Hf$_2$AuSi$_2$ (P4/mbm); r2SCAN meta-GGA; n(Hf 5d) per atom summed over filled states 3.4; normalized first moment of the occupied Hf 5d projected density of states about E$_F$ -3.19 eV; n(Au 5d) per atom summed over filled states 9.5; normalized first moment of the occupied Au 5d projected density of states about E$_F$ -6.11 eV; n(Si 3p) per atom summed over filled states 3.0; normalized first moment of the occupied Si 3p projected density of states about E$_F$ -4.65 eV
Rb$_2$Cu$_2$AuBr$_6$ (C2/m); r2SCAN+rVV10; n(Rb 4p) per atom summed over filled states 6.0; normalized first moment of the occupied Rb 4p projected density of states about E$_F$ -10.86 eV; n(Cu 3d) per atom summed over filled states 9.7; normalized first moment of the occupied Cu 3d projected density of states about E$_F$ -1.63 eV; n(Au 5d) per atom summed over filled states 9.6; normalized first moment of the occupied Au 5d projected density of states about E$_F$ -3.67 eV
CsTbZnSe$_3$ (Cmcm); r2SCAN+rVV10; n(Cs 5p) per atom summed over filled states 6.0; occupied Cs 5p band center relative to the valence band maximum -7.92 eV; n(Tb 5d) per atom summed over filled states 1.9; n(Zn 3d) per atom summed over filled states 10; occupied Zn 3d band center relative to the valence band maximum -6.42 eV; n(Se 4p) per atom summed over filled states 4.9
Zr$_4$Ta$_2$In$_3$N$_3$ (C2/c); r2SCAN meta-GGA; n(In 5p) per atom summed over filled states 2.2; normalized first moment of the occupied In 5p projected density of states about E$_F$ -3.28 eV; n(N 2p) per atom summed over filled states 4.0; normalized first moment of the occupied N 2p projected density of states about E$_F$ -6.15 eV
Sc$_4$SiTe$_3$ (I4/mmm); r2SCAN meta-GGA; n(Te 5p) per atom summed over filled states 4.7; normalized first moment of the occupied Te 5p projected density of states about E$_F$ -4.36 eV
Hf$_6$CuBi$_2$ (P$\bar{6}$2m); r2SCAN meta-GGA; n(Bi 6p) per atom summed over filled states 3.6; normalized first moment of the occupied Bi 6p projected density of states about E$_F$ -3.85 eV
Sr2Pt4ZnSb3 (P-4m2); r2SCAN meta-GGA; n(Pt 5d) per atom summed over filled states 9.2; normalized first moment of the occupied Pt 5d projected density of states about E$_F$ -3.54 eV; n(Zn 3d) per atom summed over filled states 10; normalized first moment of the occupied Zn 3d projected density of states about E$_F$ -7.50 eV; n(Sb 5s) per atom summed over filled states 1.7; normalized first moment of the occupied Sb 5s projected density of states about E$_F$ -10.27 eV
SmFeGe2O7 (P21/c); r2SCAN+U; n(Sm 5d) per atom summed over filled states 1.1; occupied Sm 5d band center relative to the valence band maximum -2.89 eV; n(Fe 3d) per atom summed over filled states 5.6; occupied Fe 3d band center relative to the valence band maximum -5.46 eV; n(Ge 4s) per atom summed over filled states 0.5; occupied Ge 4s band center relative to the valence band maximum -7.23 eV